Calculated properties

HfZrB4 [P6/mmm], 1 + 1 superlattice | LDA | C33 499.6 GPa | C44 284.6 GPa | Voigt-Reuss-Hill Poisson ratio ν<sub>VRH</sub> 0.136 | longitudinal acoustic velocity (polycrystalline average) 8.340 km/s | polycrystalline transverse sound velocity 5.414 km/s | Debye temperature (elastic) 828.8 K
FeCo<sub>4</sub>Pd<sub>3</sub> [I4/mmm, No. 139] | LDA | near-Fermi-level density of states (DOS, window half-width ≈ 0.4 eV) 1.135 states/eV per atom | electron spin polarization in an energy window around E<sub>F</sub> -58.58 % | max. atomic spin moment m<sub>s</sub> 2.761 Bohr magnetons
TaSnS3Se [Pmc21] | rev-vdW-DF2 | near-Fermi-level density of states (DOS, window half-width ≈ 0.4 eV) 0.331 states/eV per atom
HfZrNi<sub>2</sub>Cu<sub>2</sub>Al<sub>2</sub> [P3m1, No. 156], 1 + 1 superlattice | PET-OMat-S (machine-learned potential) | Debye temperature (elastic) 383.5 K